Computed values

* α-cristobalite SiO2(101) with 4.9 single silanols per nm², reaction O-SiH2Me* + NH3 → O-SiHMe(NH2)* + H2 (co-reactant's ligand exchange; following O-H* + SiH3Me → O-SiH2Me* + H2; the grafted Si is bonded to one O of the surface), 1.63 nm² cell: r²SCAN+rVV10 (remark: not checked against measurements) reactant adsorption energy (negative if bound) -0.77 eV, final-state energy with the by-product desorbed, referenced to the isolated reactants -0.96 eV, ΔE_rxn from separated reactants to products still adsorbed on the surface -1.02 eV, energy required to desorb the gaseous product 0.06 eV